Relaxed structures from a DFT study of the reaction AlCl3(g) + H* → AlCl2* + HCl(g) (exchange with a surface group; the molecule's Cl atom bonds to the surface group's H atom, and the rest of the molecule stays on the surface) at a surface In atom on H-covered InN(0001)

They can include metastable forms and reference structures, such as a clean host or a free molecule. Learned potentials proposed many of the starting structures, and made any amorphous part.

A slab (AlB3Cl3F9H18In48N48), relaxed in r2SCAN+rVV10 with the first 45 atoms held:
130
Lattice="12.2549 0 0 -6.1275 10.6131 0 0 0 27.5" pbc="T T F"
F 3.507 1.156 6
F 9.5 2.459 6
F -0.753 3.46 6
F -2.62 4.693 6
F 3.373 5.997 6
F 5.375 6.998 6
F 3.507 8.231 6
F -2.754 9.535 6
F -0.753 10.536 6
B 4.085 0 6.457
B -2.042 3.538 6.457
B 4.085 7.075 6.457
H 10.213 0 6.987
H 1.021 1.769 6.987
H 7.149 1.769 6.987
H 4.085 3.538 6.987
H 1.021 5.307 6.987
H 7.149 5.307 6.987
H -2.043 7.075 6.987
H -5.106 8.844 6.987
H 1.021 8.844 6.987
N 4.085 0 7.997
N 10.213 0 7.997
N 1.021 1.769 7.997
N 7.149 1.769 7.997
N -2.042 3.538 7.997
N 4.085 3.538 7.997
N 1.021 5.307 7.997
N 7.149 5.307 7.997
N -2.043 7.075 7.997
N 4.085 7.075 7.997
N -5.106 8.844 7.997
N 1.021 8.844 7.997
In 2.042 0 8.685
In 8.17 0 8.685
In -1.021 1.769 8.685
In 5.106 1.769 8.685
In 2.042 3.538 8.685
In 8.17 3.538 8.685
In -1.021 5.307 8.685
In 5.106 5.307 8.685
In -4.085 7.075 8.685
In 2.042 7.075 8.685
In -1.021 8.844 8.685
In 5.106 8.844 8.685
N 2.037 0.001 10.846
N 5.111 1.773 10.841
N 2.043 3.536 10.83
N 8.166 3.534 10.847
N -1.022 5.312 10.848
N 5.108 5.304 10.846
N -4.081 7.075 10.825
N 2.036 7.079 10.847
N -1.016 8.84 10.841
N 5.106 8.848 10.846
N 2.04 10.611 10.827
N -1.018 1.767 10.851
In 10.206 0 11.545
In 4.087 3.534 11.547
In 1.022 5.306 11.543
In 7.152 5.308 11.541
In 7.149 8.84 11.543
In -2.037 10.612 11.542
In 1.024 1.769 11.556
In 7.148 1.764 11.553
In -2.044 3.54 11.554
In -2.042 7.082 11.553
In 4.082 7.075 11.554
In 1.018 8.847 11.558
N 10.196 0.001 13.694
N 1.031 1.774 13.714
N 7.147 1.753 13.699
N -2.046 3.542 13.742
N 4.085 3.531 13.693
N 1.027 5.301 13.69
N 7.159 5.315 13.685
N -2.046 7.089 13.699
N 4.079 7.077 13.736
N 7.154 8.828 13.688
N 1.016 8.857 13.706
N -2.034 10.611 13.709
In 11.239 1.742 14.378
In 5.114 1.776 14.419
In 8.127 3.533 14.392
In 2.056 3.552 14.429
In -1.005 5.344 14.393
In 5.128 5.28 14.382
In -4.08 7.07 14.447
In 2.003 7.081 14.398
In -1.016 8.837 14.435
In 5.122 8.873 14.387
In -4.086 10.592 14.378
In 2.037 10.612 14.463
N 5.135 5.283 16.545
N -4.109 10.581 16.537
N 11.237 1.743 16.575
N 5.119 1.79 16.569
N 8.127 3.534 16.56
N 2.06 3.552 16.57
N -0.997 5.344 16.56
N -4.078 7.067 16.567
N 1.998 7.069 16.57
N -1.016 8.833 16.592
N 5.113 8.878 16.553
N 2.044 10.61 16.587
In -2.056 3.559 16.895
In 4.081 7.072 16.891
In 4.08 0.01 17.103
In 1.048 1.769 17.161
In 7.15 1.748 17.413
In 4.099 3.543 17.398
In 1.027 5.293 17.418
In 7.162 5.329 17.405
In -2.064 7.085 17.415
In 7.152 8.806 17.386
In 1.021 8.863 17.417
In 4.052 10.597 17.42
H 10.308 0.04 19.142
H 1.166 1.651 19.053
H 7.166 1.797 19.14
H 4.112 3.617 19.117
H 0.999 5.243 19.144
H 7.133 5.282 19.131
H -2.026 7.021 19.141
H 1.041 8.812 19.146
H 7.109 8.85 19.107
Cl 3.797 0.185 19.7
Al 1.966 1.209 20.484
Cl 2.472 2.981 21.463
Cl -5.383 10.477 21.507

A slab (AlB3Cl2F9H17In48N48), relaxed in r2SCAN+rVV10 with the first 45 atoms held:
128
Lattice="12.2549 0 0 -6.1275 10.6131 0 0 0 27.5" pbc="T T F"
F 3.507 1.156 6
F 9.5 2.459 6
F -0.753 3.46 6
F -2.62 4.693 6
F 3.373 5.997 6
F 5.375 6.998 6
F 3.507 8.231 6
F -2.754 9.535 6
F -0.753 10.536 6
B 4.085 0 6.457
B -2.042 3.538 6.457
B 4.085 7.075 6.457
H 10.213 0 6.987
H 1.021 1.769 6.987
H 7.149 1.769 6.987
H 4.085 3.538 6.987
H 1.021 5.307 6.987
H 7.149 5.307 6.987
H -2.043 7.075 6.987
H -5.106 8.844 6.987
H 1.021 8.844 6.987
N 4.085 0 7.997
N 10.213 0 7.997
N 1.021 1.769 7.997
N 7.149 1.769 7.997
N -2.042 3.538 7.997
N 4.085 3.538 7.997
N 1.021 5.307 7.997
N 7.149 5.307 7.997
N -2.043 7.075 7.997
N 4.085 7.075 7.997
N -5.106 8.844 7.997
N 1.021 8.844 7.997
In 2.042 0 8.685
In 8.17 0 8.685
In -1.021 1.769 8.685
In 5.106 1.769 8.685
In 2.042 3.538 8.685
In 8.17 3.538 8.685
In -1.021 5.307 8.685
In 5.106 5.307 8.685
In -4.085 7.075 8.685
In 2.042 7.075 8.685
In -1.021 8.844 8.685
In 5.106 8.844 8.685
N 5.113 1.771 10.84
N 11.233 1.765 10.849
N 2.042 3.536 10.829
N 8.166 3.541 10.849
N -1.027 5.313 10.846
N 5.111 5.308 10.845
N -4.086 7.075 10.828
N 2.043 7.083 10.847
N -1.016 8.837 10.841
N -4.09 10.609 10.843
N 2.043 10.611 10.827
N 5.106 8.846 10.851
In 1.021 1.764 11.546
In 7.152 1.766 11.548
In 4.091 3.537 11.535
In 1.019 5.313 11.53
In -2.039 10.61 11.54
In -2.044 3.539 11.557
In 7.148 5.311 11.556
In -2.047 7.082 11.556
In 4.086 7.073 11.565
In 1.019 8.849 11.556
In 7.149 8.84 11.551
In 4.08 10.611 11.552
N 1.028 1.765 13.699
N 7.158 1.756 13.691
N -2.041 3.54 13.747
N 4.089 3.531 13.676
N 1.019 5.318 13.671
N 7.146 5.317 13.707
N -2.058 7.088 13.703
N -5.099 8.831 13.698
N 1.019 8.861 13.703
N -2.036 10.609 13.705
N 4.073 10.611 13.704
N 4.088 7.066 13.757
In 11.247 1.74 14.386
In 5.118 1.777 14.4
In 8.131 3.535 14.394
In 2.05 3.556 14.379
In -1.005 5.347 14.389
In 5.117 5.259 14.42
In 2.005 7.084 14.395
In -1.015 8.835 14.427
In 5.126 8.87 14.401
In -4.084 10.597 14.388
In 8.166 0.002 14.464
In 8.168 7.074 14.466
N 5.139 1.796 16.535
N 2.042 3.579 16.489
N 8.178 0.002 16.589
N -1.005 1.742 16.591
N 8.136 3.544 16.563
N 5.107 5.247 16.61
N -1.005 5.354 16.559
N 1.999 7.081 16.567
N 8.16 7.076 16.592
N -1.012 8.826 16.582
N 5.119 8.871 16.572
N -4.098 10.597 16.551
In -2.047 3.56 16.895
In 4.078 7.067 16.903
In 4.107 0.017 17.086
In 1.068 1.803 17.168
In 7.149 1.756 17.398
In 1.032 5.29 17.376
In 7.162 5.323 17.421
In -2.066 7.091 17.414
In -5.097 8.831 17.412
In 1.021 8.867 17.413
In 4.056 10.598 17.424
In 4.057 3.511 17.452
H 1.5 1.941 19.029
H 10.301 0.037 19.15
H 7.163 1.83 19.128
H 1.045 5.189 19.11
H -2.025 7.039 19.143
H 1.046 8.81 19.143
H 7.103 8.914 19.139
H 7.115 5.267 19.151
Cl 3.939 0.275 19.665
Al 3.092 2.374 19.669
Cl 2.788 2.993 21.643
